First-principles data

Formula  Case  Functional  Remark  Atoms-in-molecules (AIM) charge on O in the ground state [e]  Bader atomic charge q(O) in the core-hole final state, hole charge counted [e]  Increase in the adsorbate's Bader electron population with the core hole (an overestimate of the charge transfer)  Spread of the O 1s initial-state shifts across like atoms (highest minus lowest) [eV]
amorphous SiO₂ with 4.1 OH groups/nm²  O atom (in a molecule with no bond to the surface; bonded to C; one of 6 alike) of intact adsorbed Mo(CO)6, θ = 0.69 nm⁻²  r2SCAN on r2SCAN+rVV10 geometries  one small patch, and a learned potential made the glass; the surface is metastable, as it has a lower form  -1.14  -0.67  0.04  0.35